We ran r²SCAN on HSE06 geometries on Ni on La's site in hexagonal La2O3 (P-3m1) (charge -2, spin 1/2, about C1 symmetry, nucleus: La with 7 O at 2.37 to 2.72 Å and 1 Ni at 3.02 Å, 3.02 Å from the atom with the most spin) (remark: hardly checked against measurements for such a metal; the isotropic part lacks core polarization) and found that its ¹³⁹La Fermi contact hyperfine coupling is -7.92 MHz and its anisotropic ¹³⁹La hyperfine coupling constant b (A∥ = a + 2b) is -0.85 MHz.